Simulation summary

Crystal  System  Functional  Remark  Result
amorphous SiOₓ with x = 1.75 (modelled as Si40O70)  reaction Si-Si + HCl → Si-Cl + H-Si of one molecule with one Si-Si bond, at one 2.29 Å bond picked as typical, with the attacked Si bonded to 3 O and 1 Si, and the leaving Si to 3 O and 1 Si at angles of 108°, 109° and 111° to the bond  r²SCAN+rVV10  the glass is a bond-switching model; other bonds change too  zero-point energy (ZPE) contribution to the transition state energy, referenced to the isolated molecule and the empty glass 0.06 eV
amorphous SiOCN network in which 11% of the atoms are hydrogen (simulation cell Si₄₀O₄₀N₁₈C₁₀H₁₄)  reaction Si-C + HCl → Si-Cl + H-C of one molecule with one Si-C bond, for a 1.88 Å Si–C bond picked as representative, Si environment 2 O + 1 N + 1 C, leaving C attached to 4 Si at 105°, 111° and 122° to the bond  r²SCAN+rVV10  the glass is a bond-switching model; the highest of 2 saddles; rough, as the saddle's unstable mode wasn't resolved; a higher saddle may lie on the way  zero-point energy (ZPE) contribution to the transition state energy, referenced to the isolated molecule and the empty glass 0.10 eV
Si(111):Br with one Br per top Si  etch step (*Si)3SiBr + Cl(g) → Si-Cl-Si, with the radical bridging the two atoms whose bond has parted (Cl• breaking the Si-Si back bond), surface area of 1.15 nm² per cell  r²SCAN+rVV10  the saddle covers only a later part of the step; without the halogen atom's spin-orbit coupling  ΔZPE‡ (separated reactants → TS) 0.00 eV
amorphous LaAlO3  reaction Al-O + H2O → Al-OH + H-O of one molecule with one Al-O bond, at one 1.73 Å bond picked as typical, with the attacked Al bonded to 4 O, and the leaving O to 2 Al and 2 La at angles of 84°, 118° and 131° to the bond  r²SCAN+rVV10  a learned potential made the glass; other bonds change too; the attacked bond doesn't fully break  zero-point energy (ZPE) contribution to the transition state energy, referenced to the isolated molecule and the empty glass 0.08 eV; ZPE correction to ΔE_rxn (relative to the separated gas molecule and glass) 0.09 eV
P2O5-SiO2 glass with an atomic ratio Si:P of 8:1 (model composition Si₃₂P₄O₇₄)  reaction P-O + HBr → P-Br + H-O of one molecule with one P-O bond, one bond selected for low ETS, r = 1.6 Å, CN(attacked P) = 4 O, CN(leaving O) = 2 P, θ(P–O–P) = 133°  r²SCAN+rVV10  the glass is a bond-switching model; other bonds change too; the highest of 2 saddles; rough, as the saddle's unstable mode wasn't resolved; a higher saddle may lie on the way  zero-point energy (ZPE) contribution to the transition state energy, referenced to the isolated molecule and the empty glass 0.12 eV
Mo(110) with a 0.5 ML p(2×1) O overlayer in threefold hollow sites  reaction MoO2Cl2 → MoO2Cl* + Cl* (dissociative adsorption), A = 1.12 nm² per surface cell  r²SCAN+rVV10  its electronic state is in doubt; other bonds change too  difference in zero-point energy between the transition state and the separated reactants -0.01 eV
amorphous ZnSnO3  reaction Sn-O + H2O → Sn-OH + H-O of one molecule with one Sn-O bond, at one 2.02 Å bond picked for a low transition state, with the attacked Sn bonded to 5 O, and the leaving O to 1 Zn and 2 Sn at angles of 117° and 141° to the bond  r²SCAN+rVV10  a learned potential made the glass; other bonds change too; rough, as the saddle's unstable mode wasn't resolved; the energy may include a settling of the glass  zero-point energy (ZPE) contribution to the transition state energy, referenced to the isolated molecule and the empty glass 0.07 eV
amorphous phase of SrTiO₃  reaction Ti-O + NH3 → Ti-NH2 + H-O of one molecule with one Ti-O bond, single representative site, bond length 1.78 Å, nearest neighbors 4 O for the attacked Ti and 1 Ti and 3 Sr for the leaving O, whose other bonds lie at 99°, 108° and 133° to the breaking bond  r²SCAN+rVV10  a learned potential made the glass; other bonds change too; the attacked bond doesn't fully break  zero-point energy (ZPE) contribution to the transition state energy, referenced to the isolated molecule and the empty glass 0.00 eV; ZPE correction to ΔE_rxn (relative to the separated gas molecule and glass) 0.10 eV
amorphous phase of La₂Si₂O₇  reaction La-O + H2S → La-SH + H-O of one molecule with one La-O bond, for one 2.41 Å bond chosen for a low-energy transition state, attacked La bonded to 7 O, leaving O bonded to 1 Si and 2 La at 97° and 121° to that bond  r²SCAN+rVV10  a learned potential made the glass; other bonds change too; the attacked bond doesn't fully break  zero-point energy (ZPE) contribution to the transition state energy, referenced to the isolated molecule and the empty glass 0.01 eV; ZPE correction to ΔE_rxn (relative to the separated gas molecule and glass) 0.14 eV
α-cristobalite SiO2(101) with 4.9 single silanols per nm²  reaction O-AlEt2* + O3 → O-AlEt(OOOEt)* (oxidant's insertion; following O-H* + AlEt3 → O-AlEt2* + C2H6; the grafted Al is bonded to one O and one OH of the surface), 1.63 nm² cell  r²SCAN+rVV10  its electronic state is in doubt  difference in zero-point energy between the transition state and the separated reactants -0.02 eV
hydroxylated In₂O₃ (bixbyite) (111), 3.4 bridging OH/nm^2  reaction O-InMe2* + O3 → O-InMe(OOOMe)* (oxidant's insertion; following O-H* + InMe3 → O-InMe2* + CH4; the grafted In is bonded to one O and one OH of the surface), A = 1.78 nm² per surface cell  r²SCAN+rVV10  the saddle may be that of another motion  difference in zero-point energy between the transition state and the separated reactants -0.03 eV
amorphous HfSiO4  reaction Hf-O + CH3OH → Hf-OCH3 + H-O of one molecule with one Hf-O bond, at one 2.02 Å bond picked as typical, with the attacked Hf bonded to 6 O, and the leaving O to 3 Hf at angles of 113° and 147° to the bond  r²SCAN+rVV10  a learned potential made the glass; other bonds change too; the attacked bond doesn't fully break  zero-point energy (ZPE) contribution to the transition state energy, referenced to the isolated molecule and the empty glass 0.03 eV; ZPE correction to ΔE_rxn (relative to the separated gas molecule and glass) 0.15 eV
borophosphosilicate glass with three B and two P to 14 Si (modelled as Si28B6P4O75)  reaction Si-O + CH3OH → Si-OCH3 + H-O of one molecule with one Si-O bond, at one 1.66 Å bond picked for a low transition state, with the attacked Si bonded to 4 O, and the leaving O to 1 P and 1 Si at an angle of 123° to the bond  r²SCAN+rVV10  the glass is a bond-switching model; other bonds change too; rough, as the saddle's unstable mode wasn't resolved; includes a lasting rearrangement of the glass; a higher saddle may lie on the way  zero-point energy (ZPE) contribution to the transition state energy, referenced to the isolated molecule and the empty glass 0.05 eV
bare wurtzite ZnO(10-10)  etch step SF4(g) → F (on 2 Zn) + SF3 (on 1 O) (SF4 breaking its S-F bond), 1.34 nm² cell  r²SCAN+rVV10  the saddle covers only a later part of the step  zero-point correction to the barrier measured from the separated reactants -0.01 eV
amorphous phase of MgSiO₃  reaction Mg-O + NH3 → Mg-NH2 + H-O of one molecule with one Mg-O bond, at one 1.88 Å Mg–O bond chosen for a low-energy product, with the attacked Mg bonded to 4 O and the leaving O bonded to 1 Si and 2 Mg at 118° and 119° to the bond  r²SCAN+rVV10  a learned potential made the glass; other bonds change too; the attacked bond doesn't fully break  zero-point energy (ZPE) contribution to the transition state energy, referenced to the isolated molecule and the empty glass -0.04 eV; ZPE correction to ΔE_rxn (relative to the separated gas molecule and glass) 0.07 eV